crystal  space group  system  functional  remark  result
Ca3EuGe2As4  Cm  -  MACE-MPA-0 (machine-learned potential)  -  atomic volume 25 Å³/atom
IrPtSn4(101)  P4/mmm  3.7-Å-thick slab  r²SCAN  doubtful  DOS near EF (about ±0.2 eV) 0.619 states/eV per atom